Sn2S3Se (Ima2), +2% biaxial strain in the (001) plane, other dimensions held | PBE+D3 | CBM effective mass 0.40 mₑ
AlBN2 (P-4m2) | PBE | CBM effective mass 0.43 mₑ
Ba2H3NO6 (P-62m), +2% uniaxial strain along [0001] | PBE+D3(BJ) | CBM effective mass 3.94 mₑ
rhombohedral Cs4F12HgNi3 (R-3m) | r2SCAN (remark: doubtful) | CBM effective mass 0.73 mₑ
cubic CaSnO3 (calcium metastannate) (Pm-3m), same cell size and shape as CaTiO3 | LDA | CBM effective mass 0.29 mₑ
anatase-type zirconium(IV) oxide | PBEsol | CBM effective mass 0.60 mₑ
monoclinic O5TaV (Cm), +1.5% uniaxial strain parallel to [100] | PBEsol | CBM effective mass 3.30 mₑ
tetragonal CsPbI3 (caesium lead triiodide) (P4/mbm) | PBE | CBM effective mass 0.20 mₑ
orthorhombic Al4GaInP6 (C222) | GLLB-SC (remark: doubtful) | CBM effective mass 0.37 mₑ
WMo3S4Se4 (Pm), +1% biaxial strain in the (001) plane | GFN1-xTB (tight binding) (remark: doubtful: it relaxed to a cell whose proportions differ from the given one's by over 8%) | CBM effective mass 0.84 mₑ
Sb2Se2Te, sheet, -1.6% biaxial strain in its plane | GLLB-SC | CBM effective mass 0.16 mₑ
monoclinic ordered GeS0.5Se0.5 (P2_1/m) | LDA | CBM effective mass 0.19 mₑ
monoclinic ordered GaP0.5As0.5 (Cm), -3% biaxial strain parallel to (100), zero out-of-plane strain | LDA | CBM effective mass 0.34 mₑ
CdSe2Sn, isolated sheet | PBEsol | CBM effective mass 0.31 mₑ
hexagonal AcCl3 (actinium(III) chloride) (P6_3/m), same cell size and shape as AcBr3 | rev-vdW-DF2 | CBM effective mass 1.39 mₑ
monoclinic Mo2S7SeW2 (Pm), (001)-plane biaxial strain: -1% | GFN1-xTB (tight binding) (remark: doubtful: it relaxed to a cell whose proportions differ from the given one's by over 8%) | CBM effective mass 0.90 mₑ
SnSi2C3 (P63mc) | PBEsol | CBM effective mass 0.55 mₑ
Sn3SiC4 (P-43m), -0.8% biaxial strain in the (001) plane | LDA | CBM effective mass 0.46 mₑ
trigonal AgCl2Cs (P-3m1) | r2SCAN | CBM effective mass 0.37 mₑ
MoWO6 (Amm2), +1.6% biaxial strain in the (001) plane, other dimensions held | PBEsol | CBM effective mass 0.42 mₑ
ZrSnS2Se2 (P3m1), +2% uniaxial strain along [1-100], other dimensions held | PBE+D3(BJ) (remark: doubtful) | CBM effective mass 0.44 mₑ
rhombohedral In2N5Sc2Y (R-3m), +1.6% biaxial strain parallel to (0001), zero out-of-plane strain | PBE | CBM effective mass 0.36 mₑ
hexagonal PF5 (pentafluorophosphorane) (P6_3/mmc) | r2SCAN+D3(BJ) (remark: doubtful) | CBM effective mass 0.69 mₑ
orthorhombic AlCsSeTe (Fmmm), ε = +3% along [010], all other strain components zero | optB88-vdW | CBM effective mass 0.43 mₑ
cubic Ga4MgO8Zn (F-43m) | PBEsol+D3(BJ) | CBM effective mass 0.24 mₑ
ordered Sn0.25Ge0.75Se, isolated sheet | PBE | CBM effective mass 0.22 mₑ
rhombohedral ordered Ge0.2Si0.8C (R3m) | GFN1-xTB (tight binding) | CBM effective mass 0.48 mₑ
rhombohedral AlInO3 (R3m) | PBEsol | CBM effective mass 0.26 mₑ
K2SbNbO6 (Fm-3m) | PBE | CBM effective mass 0.32 mₑ
orthorhombic Hf2O10Sn3 (Cmmm) | PBE | CBM effective mass 0.32 mₑ
trigonal ordered Mg0.5Zn0.5O (P3m1) | AM05 | CBM effective mass 0.26 mₑ
orthorhombic Br2Cd3Cl2F2 (Fmmm), +0.5% uniaxial strain parallel to [001] | LDA | CBM effective mass 0.28 mₑ